Calculated properties

wurtzite GaN (P63mc), Li on Ga's site next to interstitial F, charge -1, atom: Li with 1 F at 1.75 Å, 3 N at 1.95 to 2.03 Å and 3 Ga at 2.66 to 2.72 Å, part of the defect
functional: PBEsol ΔSCF on r²SCAN geometries
remark: such values missed their lab check, which had only other elements
Li 1s XPS chemical shift vs. Li on the Ga site (q = -2): 0.87 eV

zinc monoselenide, Li(Zn)-Li(Zn) pair, charge 0, atom: Li with 3 Se at 2.43 to 2.45 Å, part of the defect
functional: HSE06 ΔSCF on r²SCAN geometries
remark: such values missed their lab check, which had only other elements
Li 1s XPS chemical shift vs. Li on the Zn site (q = -1): 1.13 eV

monoclinic hafnium(IV) oxide (P21/c), Li(i)-Ti(Hf) pair, charge +1, atom: Li with 5 O at 1.84 to 2.13 Å, 1 Ti at 2.37 Å and 2 Hf at 2.65 to 2.84 Å, part of the defect
functional: PBEsol ΔSCF on r²SCAN geometries
remark: such values missed their lab check, which had only other elements
Li 1s XPS chemical shift vs. Li on the Hf site (q = -3): 0.84 eV

wurtzite ZnO (P63mc), Li on Zn's site next to interstitial Li, charge 0, atom: Li with 3 O at 1.81 to 1.96 Å, 1 Li at 2.07 Å and 4 Zn at 2.58 to 2.67 Å, part of the defect
functional: PBEsol ΔSCF on r²SCAN geometries
remark: such values missed their lab check, which had only other elements
Li 1s XPS chemical shift vs. Li on the Zn site (q = -1): 1.50 eV